Simulation summary

Q: What does rev-vdW-DF2//r²SCAN+rVV10 give for the reaction AsH3(g) + Cl* → AsH2* + HCl(g) (exchange with a surface group; the two bonds swap partners) at a surface Si atom on Si(110) with chlorine termination (computational cell spanning 1.25 nm^2) (remark: not checked against measurements; includes the strain of a crowded layer)?
A: The activation barrier (from the adsorbed state) is 3.10 eV and the transition-state energy (relative to the separated reactants) is 2.91 eV.

Task: estimate the ωB97M-V//r²SCAN+rVV10 result for the etch step (*O)2SiF2 + H2O(g) → (*O)SiF2(OH) + *OH (H2O breaking the Si-O back bond; once the site has reacted with 1 HF) on amorphous SiO<sub>2</sub> surface bearing 4.1 OH per square nanometre (starting geometry around one Si atom: Si-F bonds of 1.57 and 1.57 Å, Si-O bonds of 1.61 and 1.61 Å, in a cell of 1.45 nm²) (remark: r2SCAN+rVV10 missed its lab check on barriers; a higher saddle may lie on the way; one patch of a glass that a learned potential made; one site of one small amorphous model; the surface is metastable, as it has a lower form).
Answer: activation barrier (from the adsorbed state) 1.65 eV, transition-state energy (relative to the separated reactants) 0.92 eV and reverse barrier 1.28 eV

Task: estimate the r²SCAN+rVV10 result for the reaction O-H* + RuCpEt(CO)2 → O-Ru(C5H5)(CO)2* + C2H6 (RuCpEt(CO)2 = dicarbonyl(cyclopentadienyl)(ethyl)ruthenium) on β-Si<sub>3</sub>N<sub>4</sub>(0001) with 6.0 OH/nm² and 6.0 NH/nm² (1.50 nm² periodic slab model) (remark: this method missed its lab check on barriers; the slab has a lower form).
Answer: activation barrier (from the adsorbed state) 1.40 eV and transition-state energy (relative to the separated reactants) 0.66 eV

Q: What does HSE06-D3(BJ)//r²SCAN+rVV10 give for the etch step (*Si)2(*SiH)Ge(OH) + H2O(g) + H2O(g) → (*Si)(*SiH)Ge(OH)2 + *SiH + H2O(g) (H2O breaking the Ge-Si back bond, with a second H2O as the proton's relay) on (2×1) Si<sub>0.5</sub>Ge<sub>0.5</sub>(100) with one hydrogen atom chemisorbed on each atom of the surface dimers (1.22 nm² slab cell, reaction at the Ge with starting bonds of 1.81 Å to O and 2.40, 2.41 and 2.46 Å to Si, of which the 2.41 Å one is cleaved) (remark: r2SCAN+rVV10 missed its lab check on barriers; one random arrangement of the alloy)?
A: The activation barrier (from the adsorbed state) is 2.20 eV, the transition-state energy (relative to the separated reactants) is 1.30 eV and the reverse barrier (from the adsorbed products) is 1.31 eV.

Q: What does optB88-vdW//r²SCAN+rVV10 give for the reaction O-H* + Hf(OtBu)4 → O-Hf(OtBu)3* + tBuOH (Hf(OtBu)4 = tetrakis(tert-butoxo)hafnium) at a full inhibitor layer of butanethiol (bound by BuSH + OH* → C4H9S* + H2O; 3.3 per nm²) on a-HfO<sub>2</sub> slab with 6.7 surface OH per nm² (1.19 nm² periodic slab model) (remark: not checked against measurements; a surface atom is drawn up, over an unknown barrier; an unconfirmed saddle; crowded by its periodic images; one patch of a glass that a learned potential made)?
A: The activation barrier (from the adsorbed state) is 1.65 eV.

Q: What does RPBE//r²SCAN+rVV10 give for the etch step (*C)3SiH + HF(g) → (*C)2SiHF + *CH (HF breaking the Si-C back bond) on H/4H-SiC(0001) at a coverage of one H on every surface Si site (lateral cell size: 0.98 nm²) (remark: r2SCAN+rVV10 missed its lab check on barriers; on the hexagonally stacked one of this polytype's two terraces)?
A: The activation barrier (from the adsorbed state) is 2.56 eV, the transition-state energy (relative to the separated reactants) is 2.57 eV and the reverse barrier is 1.51 eV.

Q: What does optB88-vdW//r²SCAN+rVV10 give for the reaction Mo(NMe2)4 → Mo(NMe2)3* + NMe2* (Mo(NMe2)4 = tetrakis(dimethylamido)molybdenum) on clean Ru(0001) (1.01 nm² periodic slab model) (remark: r2SCAN+rVV10 missed its lab check on barriers; a structure isn't fully relaxed; crowded by its periodic images; the path was followed in a higher electronic state)?
A: The activation barrier (from the adsorbed state) is 0.29 eV and the transition-state energy (relative to the separated reactants) is -3.35 eV.

Q: What does rev-vdW-DF2//r²SCAN+rVV10 give for the etch step (*Cl)2(*O)3AlCl → the surface without it + AlCl3(g) (AlCl3 leaving; once the site has reacted with 3 HCl) on clean α-Al<sub>2</sub>O<sub>3</sub>(0001) surface (in-plane supercell area: 1.37 nm2) (remark: not checked against measurements; the products lie above the transition state; the saddle covers only part of the step)?
A: The activation barrier is 2.30 eV and the overall barrier (largest rise from any state to a later one, desorption included) is 5.50 eV.

Q: What does HSE06-D3(BJ)//r²SCAN+rVV10 with a ωB97M-V cluster correction give for the etch step (*Ge)(*GeH)2GeH + H2O(g) + H2O(g) → (*GeH)2GeH(OH) + *GeH + H2O(g) (H2O breaking the Ge-Ge back bond, with a second H2O as the proton's relay) on slab of Ge(110) whose top-layer atoms are each capped with one H (lateral cell size: 1.36 nm²) (remark: r2SCAN+rVV10 missed its lab check on barriers)?
A: The activation barrier (from the adsorbed state) is 2.02 eV, the transition-state energy (relative to the separated reactants) is 1.54 eV and the reverse barrier (from the adsorbed products) is 1.01 eV.